r2SCAN meta-GGA gives Ca8Rh3Pd2 (Cmmm, no. 65) a L* (CIELAB colour) of 79, a color coordinate a* of 1, a b* of 8 and a CIELAB chroma C* of 8. r2SCAN meta-GGA gives Hf4AlC2P (P-6m2, no. 187) a L* (CIELAB colour) of 73, a color coordinate a* of 4, a b* of 2 and a CIELAB chroma C* of 4. r2SCAN meta-GGA gives YRhSi3 (Cmmm, no. 65) a L* (CIELAB colour) of 71, a color coordinate a* of 0.00, a b* of 0.00 and a CIELAB chroma C* of 0.00. r2SCAN meta-GGA gives Sr2Pt3AgSi4 (P-4m2, no. 115) a L* (CIELAB colour) of 81, a color coordinate a* of -1, a b* of 13 and a CIELAB chroma C* of 13. r2SCAN meta-GGA gives Ta2VPtN (P4/mmm, no. 123) a L* (CIELAB colour) of 78, a color coordinate a* of -3, a b* of 1 and a CIELAB chroma C* of 3. r2SCAN meta-GGA predicts that La4Cu3Zn (Pmm2, no. 25) has a L* (CIELAB colour) of 84, a color coordinate a* of -4, a b* of 12 and a CIELAB chroma C* of 13. r2SCAN meta-GGA gives Sc2Zr3Ni2 (C2/m, no. 12) a L* (CIELAB colour) of 80, a color coordinate a* of 0.00, a b* of 4 and a CIELAB chroma C* of 4. r2SCAN meta-GGA predicts that MoCuP2 (P63/mmc, no. 194) has a L* (CIELAB colour) of 75, a color coordinate a* of -3, a b* of 1 and a CIELAB chroma C* of 3.